DFT results

[r²SCAN] Ba2CoGe2O7 (P-421m), neutral H interstitial, 24-atom cell: computed widest gap near the Fermi level = 1.149 eV, computed gap between filled and empty levels = 1.149 eV
[LAK] YO2 (C2/m), (010) surface, 3.7 Å film: electron affinity = 1.78 eV
[r²SCAN] LiNbO3-type TiMgO₃, W-on-Ti substitution (W_Ti), on 1 of 8 sublattice sites: computed widest gap near the Fermi level = 3.161 eV, computed gap between filled and empty levels = 0.164 eV [measured: undoped TiMgO3 (R-3): band gap = 3.7 eV (298 K)]
[HSE06] Ir₅Rh intermetallic (Amm2, orthorhombic), (1 1 0)-oriented surface, 6.9 Å thick (remark: doubtful: it includes the strain energy of another functional's geometry): surface energy = 2.81 J/m²